DFT results

Sn2Pb2CGe3 (space group Pmm2, No. 25) | DFT (PBEsol) | lowest optical-branch frequency at the BZ center (negative for an imaginary mode) 28.61 1/cm
Cd2ScGe (space group P4/mmm, No. 123), on the lattice of Mg2ScGe | DFT (PBEsol) (remark: doubtful) | Fermi velocity averaged over the Fermi surface 7.418 10⁵ m/s
Hf6O (space group P-31m, No. 162) | HSE06 hybrid DFT | calculated VBM–CBM gap 0.00 eV
ordered Mg0.5Zn0.5S0.75Se0.25 (space group P3m1, No. 156), +2% uniaxial strain along [11-20] | r2SCAN meta-GGA | V/N 22.1 Å³/atom
Au2AgPdIn2 (space group P-4m2) | r2SCAN meta-GGA | ΔHf -0.17 eV per atom
ordered AgZnAl0.5Ga0.5Se3 (space group P1, No. 1) | r2SCAN meta-GGA | mh* (harmonic average over directions) 0.896 m0
Li3AgTe (space group P63/m, No. 176) | r2SCAN meta-GGA | lowest optical-branch frequency at the BZ center (negative for an imaginary mode) -61.33 1/cm
CuAl2-type AgIn2, -4.5% biaxial strain in the (110) plane, other dimensions held | HISS | calculated VBM–CBM gap 0.00 eV; vs experiment: unstrained AgIn2 (C16, I4/mcm): band gap 0 eV (a metal, no gap)